Relaxed structures from a DFT study of the aqueous equilibrium [Zn(H2O)6]²⁺ + C6H12NO4⁻ ⇌ [Zn(C6H12NO4)(H2O)2]⁺ + 4 H2O; ligand, in any protonation state: bicinate

They can include metastable forms and fragments. Learned potentials proposed many of the starting structures.

A dissolved species (6 C, 16 H, 1 N, 6 O and 1 Zn atoms, charge +1, singlet), relaxed in B3LYP-D4 in a continuum of water:
30
pbc="F F F"
Zn 0.672 -0.827 -0.571
N -0.498 0.665 0.477
C -0.618 0.156 1.861
C 0.726 -0.307 2.396
O 1.253 -1.291 1.485
C -1.791 0.708 -0.24
C -1.584 0.792 -1.743
O -0.758 -0.318 -2.144
C 0.245 1.94 0.398
C 1.587 1.869 -0.346
O 1.948 0.75 -0.846
O 2.253 2.918 -0.422
H -1.316 -0.694 1.845
H -1.033 0.924 2.536
H 1.438 0.529 2.482
H 0.59 -0.755 3.391
H -2.405 1.565 0.088
H -2.339 -0.214 0.002
H -2.558 0.735 -2.252
H -1.092 1.734 -2.032
H 0.453 2.327 1.407
H -0.363 2.708 -0.102
O -0.594 -2.553 -0.338
O 2.004 -2.08 -1.578
H 2.589 -1.639 -2.215
H -1.485 -2.415 -0.7
H -0.728 -2.801 0.591
H 2.197 -1.431 1.654
H 1.611 -2.832 -2.051
H -0.403 -0.164 -3.034

A dissolved species (6 C, 18 H, 1 N, 7 O and 1 Zn atoms, charge +1, singlet), relaxed in B3LYP-D4 in a continuum of water:
33
pbc="F F F"
Zn 1.24 -0.163 0.388
N -0.597 0.09 -0.84
C -0.992 1.505 -0.614
C 0.192 2.457 -0.621
O 1.174 2.062 0.354
C -1.766 -0.817 -0.637
C -2.368 -0.915 0.752
O -1.502 -1.636 1.649
C -0.111 -0.106 -2.228
C 1.399 0.031 -2.443
O 1.807 0.189 -3.608
O 2.161 -0.087 -1.423
H -1.719 1.822 -1.384
H -1.487 1.572 0.364
H 0.707 2.471 -1.592
H -0.157 3.477 -0.41
H -2.577 -0.495 -1.316
H -1.458 -1.824 -0.948
H -2.599 0.072 1.183
H -3.314 -1.467 0.65
H -0.638 0.563 -2.928
H -0.341 -1.137 -2.536
O 0.42 0.077 2.344
O 3.18 -0.224 1.293
O 0.977 -2.292 0.535
H 3.239 0.165 2.181
H 1.63 -2.72 1.111
H -0.34 -0.559 2.345
H 1.017 -0.221 3.048
H 0.11 -2.414 0.977
H -2.031 -2.049 2.348
H 3.863 0.225 0.769
H 0.881 2.346 1.235

A dissolved species (6 C, 14 H, 1 N, 5 O and 1 Zn atoms, charge +1, singlet), relaxed in B3LYP-D4 in a continuum of water:
27
pbc="F F F"
Zn 0.59 -0.631 -1.028
N -0.028 0.622 0.624
C -1.046 1.531 0.045
C -1.98 0.801 -0.903
O -1.159 0.12 -1.879
C -0.561 -0.271 1.677
C 0.233 -1.569 1.722
O 0.319 -2.155 0.401
C 1.191 1.345 1.023
C 2.238 1.442 -0.096
O 2.167 0.585 -1.054
O 3.127 2.3 -0.002
H -0.513 2.313 -0.513
H -1.635 2.024 0.837
H -2.631 1.525 -1.413
H -2.606 0.062 -0.381
H -1.608 -0.5 1.438
H -0.54 0.219 2.665
H -0.235 -2.286 2.41
H 1.271 -1.4 2.04
H 1.686 0.804 1.843
H 0.96 2.354 1.397
O 1.114 -1.933 -2.526
H -1.696 -0.47 -2.432
H -0.472 -2.69 0.22
H 1.353 -1.521 -3.374
H 0.463 -2.621 -2.741

A dissolved species (6 C, 16 H, 1 N, 6 O and 1 Zn atoms, charge +1, singlet), relaxed in B3LYP-D4 in a continuum of water:
30
pbc="F F F"
Zn 0.634 -0.827 -0.505
N -0.532 0.714 0.474
C -0.709 0.236 1.863
C 0.607 -0.247 2.45
O 1.14 -1.261 1.574
C -1.8 0.771 -0.286
C -1.543 0.821 -1.783
O -0.725 -0.312 -2.137
C 0.242 1.969 0.394
C 1.6 1.856 -0.313
O 1.954 0.718 -0.774
O 2.288 2.891 -0.397
H -1.427 -0.595 1.844
H -1.123 1.029 2.51
H 1.335 0.572 2.543
H 0.429 -0.674 3.448
H -2.404 1.648 0.005
H -2.377 -0.133 -0.044
H -2.5 0.772 -2.322
H -1.024 1.748 -2.072
H 0.433 2.367 1.402
H -0.336 2.744 -0.132
O -0.713 -2.477 -0.248
O 1.987 -2.118 -1.444
H 2.61 -1.686 -2.052
H -0.348 -3.224 0.253
H -1.056 -2.856 -1.074
H 2.077 -1.412 1.772
H 1.606 -2.861 -1.939
H -0.324 -0.171 -3.009

A dissolved species with 12 outer waters (6 C, 40 H, 1 N, 18 O and 1 Zn atoms, charge +1, singlet), relaxed in B3LYP-D4 in a continuum of water:
66
pbc="F F F"
Zn -0.269 0.413 0.519
N -1.52 1.806 1.634
C -1.674 1.192 2.97
C -0.335 0.701 3.498
O 0.25 -0.164 2.519
C -2.781 1.85 0.864
C -2.519 2.137 -0.606
O -1.56 1.198 -1.115
C -0.847 3.118 1.678
C 0.374 3.236 0.763
O 0.907 2.158 0.344
O 0.801 4.38 0.497
H -2.359 0.34 2.87
H -2.118 1.901 3.69
H 0.348 1.542 3.703
H -0.496 0.154 4.44
H -3.467 2.617 1.265
H -3.269 0.871 0.966
H -3.464 2.049 -1.164
H -2.132 3.158 -0.752
H -0.478 3.318 2.695
H -1.549 3.93 1.439
O -1.509 -1.328 0.486
O 1.198 -0.616 -0.526
H 1.896 -0.001 -0.859
H -1.895 -1.451 -0.412
H -0.995 -2.158 0.671
H 1.209 -0.331 2.734
H 0.847 -1.096 -1.331
H -1.029 1.636 -1.857
O 2.798 -0.769 3.045
H 2.861 -1.461 2.342
H 3.425 -0.078 2.781
O 0.279 -1.87 -2.689
H 0.414 -2.814 -2.436
H -0.69 -1.71 -2.624
O 2.833 1.396 -1.372
H 3.731 1.453 -1.013
H 2.251 1.909 -0.757
O 1.627 0.406 -3.749
H 2.182 0.694 -2.996
H 1.227 -0.439 -3.455
O 2.408 -2.526 1.02
H 2.901 -3.132 0.416
H 2.043 -1.822 0.431
O 0.716 -4.376 -1.633
H 0.302 -5.177 -1.99
H 0.318 -4.236 -0.74
O 3.385 -4.309 -0.848
H 3.928 -3.915 -1.548
H 2.485 -4.401 -1.242
O 1.304 4.455 -2.207
H 2.231 4.239 -2.391
H 1.235 4.453 -1.221
O -2.325 -1.173 -2.124
H -3.196 -1.266 -2.539
H -2.209 -0.215 -1.905
O -0.254 2.324 -3.065
H 0.388 1.645 -3.384
H 0.304 3.079 -2.758
O -0.079 -3.588 0.887
H 0.841 -3.284 1.103
H -0.348 -4.184 1.602
O -3.757 -1.747 2.124
H -2.973 -1.57 1.559
H -4.15 -2.55 1.751
